Simulation summary

Q: What does hybrid DFT (HSE06) give for CdSn₄Se₅ [No. 87]?
A: The theoretical smallest direct gap is 0.379 eV.

Q: What does PET-OMat-S (machine-learned potential) give for AlB3P3As [Cm]?
A: The lowest optical phonon at the zone centre (negative if imaginary) is 115.7 cm⁻¹.

Q: What does DFT (r2SCAN) give for MnAu₅ [No. 59] ((100) in-plane biaxial strain of -1.2%)?
A: The net magnetic moment is 0.8 μB/atom.

Q: What does SevenNet-0+D3(BJ) (machine-learned potential) give for C₅H₁₀N₂S₂ [No. 15] (remark: doubtful: it relaxed to a cell whose proportions differ from the given one's by over 8%)?
A: The formation energy is -0.2 eV/atom.

Task: estimate the DFT-PBEsol result for Al₄SiO₈ [No. 12].
Answer: hole mass (harmonic mean over directions) 5.492 m_e

Q: What does DFT-PBEsol give for Ba₂ZrSnS₆ [No. 31] (remark: doubtful)?
A: The hole mass (harmonic mean over directions) is 0.908 m_e.

Task: estimate the r2SCAN+rVV10 result for SrPbHf2O6 [Imm2] (remark: doubtful: it includes the strain energy of another functional's geometry).
Answer: formation energy -3.4 eV/atom

Task: estimate the DFT-PBEsol result for Be₆CdHgTe₈ [No. 216].
Answer: lowest optical phonon at the zone centre (negative if imaginary) 39.89 cm⁻¹, onset of strong absorption (10 per μm) 2.546 eV, reflectance at 589 nm 30.31 %, refractive index at 589 nm 3.440, extinction coefficient at 589 nm 0.175 and refractive index at 193 nm 1.282

Task: estimate the DFT (r2SCAN) result for SrHfPb₂O₆ [No. 216].
Answer: median energy of the optical transitions 6.986 eV

Q: What does PET-OMAD-S+D3(BJ) (machine-learned potential) give for Na₂InGaSe₄ [No. 82] (remark: doubtful: it relaxed to a cell whose proportions differ from the given one's by over 8%; without LO-TO splitting)?
A: The highest zone-center phonon frequency is 263 cm-1.

Q: What does DFT (r2SCAN) give for Ca2CrO4 [I4/mmm] (+4.5% shear strain between [110] and [001])?
A: The density of states within about 0.2 eV of the Fermi level is 0.354 states/eV per atom, the spin polarisation near the Fermi level is 100 %, the largest spin moment on one atom is 1.942 μB, the energy relative to the unstrained cell is 6.709 meV/atom and the shear stress is 4.086 GPa.

Q: What does vdW-DF3-opt2 give for Hf₄GaO₈ [No. 216] (-1.5% biaxial strain in (001), no Poisson relaxation)?
A: The theoretical band gap is 0.0 eV.

Q: What does DFT (LDA) give for MnRu₃Al₂ [No. 123] (remark: not the ground state)?
A: The density of states within about 0.2 eV of the Fermi level is 0.680 states/eV per atom, the spin polarisation near the Fermi level is 35.77 %, the largest spin moment on one atom is 2.231 μB and the orbital moment of the most magnetic element is 0.038 μB.

Task: estimate the WC result for CaLa₂MnO₆ [No. 148].
Answer: volume 13 Å³/atom

Q: What does DFT-PBEsol give for Ni₂In₃ [No. 164] (+2.4% [0001] uniaxial strain, lateral dimensions fixed)?
A: The density of states within about 0.2 eV of the Fermi level is 0.331 states/eV per atom and the uniaxial stress, positive in tension is 4.683 GPa.

Q: What does WC give for Ba₂RuPbS₆ [No. 123] (at 4 gigapascals)?
A: The net magnetic moment is 0.3 μB/atom.

Q: What does HSEsol give for Mg₃CdSn₂O₆ [No. 99]?
A: The theoretical band gap is 0.9 eV.

Task: estimate the DFT (r2SCAN) result for ordered Hf₀.₅Ti₂.₅Ga₂ [No. 83].
Answer: density 6.924 g/cm³, mean distance to the nearest neighbour 2.609 Å, lattice constant a 7.135 Å, lattice constant c 3.282 Å and mean distance from the Ga site to its 9 nearest neighbours 2.695 Å

Q: What does BEEF-vdW give for AuPdSn₄ [No. 119]?
A: The formation energy is -0.1 eV/atom.

Task: estimate the hybrid DFT (HSE06) result for Cd3CaO4 [Cmmm] (+0.5% biaxial strain in the (001) plane).
Answer: theoretical smallest direct gap 1.550 eV, energy relative to the unstrained cell 0.403 meV/atom and mean in-plane stress, positive in tension 1.116 GPa

Q: What does r2SCAN+D4 give for BSe (boron monoselenide) [No. 166] (at 3 gigapascals)?
A: The hole mass (harmonic mean over directions) is 0.458 m_e.

Q: What does PBE0 give for AlBiO₃ [No. 12]?
A: The theoretical smallest direct gap is 4.712 eV and the median energy of the optical transitions is 8.612 eV.

Task: estimate the DFT-PBEsol result for IrCu₂Al₄ [No. 65].
Answer: density of states within about 0.2 eV of the Fermi level 0.245 states/eV per atom, shear modulus (Hill average) 90.50 GPa, Young's modulus (Hill average) 225.3 GPa, Poisson's ratio (Hill average) 0.245, longitudinal speed of sound in a polycrystal 6.139 km/s and transverse speed of sound in a polycrystal 3.569 km/s

Q: What does DFT (LDA) give for InAl₃P₂SbAs [No. 8]?
A: The theoretical band gap is 0.8 eV.

Q: What does r2SCAN-L give for DyFe₃B₂ [No. 191]?
A: The theoretical band gap is 0.0 eV.

Q: What does SevenNet-0 (machine-learned potential) give for MnIr₄Al₅ [No. 123]?
A: The lowest optical phonon at the zone centre (negative if imaginary) is 34.88 cm⁻¹.

Task: estimate the MS0 result for pyrochlore lanthanum zirconate.
Answer: theoretical smallest direct gap 4.562 eV

Task: estimate the DFT (r2SCAN) result for TaVCo₄Mo₂ [No. 115].
Answer: volume 13 Å³/atom

Q: What does hybrid DFT (HSE06) give for RbCuF₆ [No. 148] (remark: doubtful: two programs disagree under PBEsol)?
A: The theoretical smallest direct gap is 2.926 eV.

Q: What does PET-OMat-S (machine-learned potential) give for ZrIrAs [No. 129]?
A: The bulk modulus is 132 GPa.

Task: estimate the r2SCAN+D3(BJ) result for YInCl₆ [No. 15].
Answer: theoretical band gap 4.2 eV

Task: estimate the TASK result for Ge₂Ga₂S₅ [No. 164] ((0001) in-plane biaxial strain of -3.6%).
Answer: density of states within about 0.2 eV of the Fermi level 0.120 states/eV per atom